First-principles data

| Crystal | Space group | Case | Method | Remark | Isotropic ¹³C hyperfine coupling a [MHz] | Axial ¹³C hyperfine coupling b (A∥ = a + 2b) [MHz] | Net spin on the atom (in its Voronoi cell) [electrons] |
|---|---|---|---|---|---|---|---|
| diamond (carbon) | - | Vac(C)–Vac(C) center, charge -1, spin 1/2, about Cs symmetry, nucleus: C with 3 C at 1.49 to 1.51 Å, 3.04 Å from the atom with the most spin, mean of 2 alike | DD-PBE0 on HSE06 geometries | may be spin-contaminated | -190 | -51.0 | -0.486 |
| 3C-SiC | F-43m | P on Si's site next to interstitial H, 3C polytype, charge +1, spin 1/2, about C3v symmetry, nucleus: C with 1 P at 1.77 Å and 3 Si at 1.92 Å, 1.77 Å from the atom with the most spin, mean of 3 alike | PBEsol on HSE06 geometries | this charge is never the stable one | 11.2 | 4.00 | 0.043 |